Calculated properties

MS1 run on CdAt3 in No. 5, I substitutional on At (site 1 of 4), 1 in 24 (remark: doubtful: it includes the strain energy of another functional's geometry) finished: ΔE_sub = 0.0 eV
TM run on NaO2Cl in No. 15, Br substitutional on Cl, 1 in 6 (remark: doubtful: it includes the strain energy of another functional's geometry) finished: ΔE_sub = 0.1 eV
r2SCAN+D3(BJ) run on A15 W3Si in No. 223, Zn substitutional on Si, 1 in 8 finished: ΔE_sub = 0.7 eV
r2SCAN meta-GGA run on LaRu2Sb2 in No. 67, Pt substitutional on Ru (5-fold site), 1 in 12 finished: ΔE_sub = -1.3 eV